Calculations on MgHf2Al5 (space group No. 55) with DFT-r2SCAN yield a magnetic moment per atom of 0.00 μB per atom.
With DFT-r2SCAN, we obtain for ScRh2Si (space group No. 63) a shear elastic modulus of 77 GPa and an elastic modulus of 203 GPa.
With r2SCAN+rVV10, we obtain for the (0001) surface of Ca10Pb3Bi3 (space group P-62m) a surface energy γ of 0.64 J/m^2.
With DFT-PBEsol, we obtain for TaV5C6 (space group No. 12) a bulk modulus B_0 of 326 GPa.
Calculations on BiMg8In7Se16S4 (space group No. 156) with HSE06+D3 yield a calculated energy gap including spin-orbit interaction of 1.23 eV, a volumetric mass density of 4.97 g/cm³ and a formation energy with respect to competing phases of 78 meV per atom.
With DFT-r2SCAN, we obtain for Ti3MoB4 (space group No. 38) a volumetric mass density of 5.65 g/cm³, a formation energy with respect to competing phases of 9 meV per atom, a crystal binding energy relative to isolated atoms of 6.43 eV atom⁻¹ and a total DOS at the Fermi energy of 0.45 per eV per atom.
With HSE06, as a correction to r2SCAN+rVV10, we obtain for the (100) facet of CdGa2Se2S2 (space group No. 5) a HSE06 ionization potential of 7.31 eV and an EA (HSE06, most stable surface) of 4.45 eV.
Calculations on Cu2B2Se3S (space group No. 5) with DFT-HSE06 yield a calculated band-gap energy of 2.36 eV.
With DFT-r2SCAN, we obtain for Cu2HfGa (space group No. 225) a mean atomic volume of 14.4 Å³/atom.
Calculations on Pd3Se (space group No. 63) with r2SCAN+rVV10 yield a ΔH_f of -0.19 eV atom⁻¹.
With DFT-r2SCAN, we obtain for Er3Fe4Ge4 (space group No. 71) (remark: 4f moments left out) a maximum atomic magnetic moment μ_max of 2.63 μ_B, a saturation magnetisation μ_0M_s of 0.00 T, an absolute DOS spin polarization at E_F of 0.00 % and an energy of the lowest non-ferromagnetic order relative to the ferromagnetic state of -79 meV per magnetic atom.
Calculations on Cs12Pb11CrBr24Cl12 (space group No. 2) with DFT-r2SCAN (remark: the magnetic order is undecided) yield a magnetic moment per atom of 0.07 μB per atom.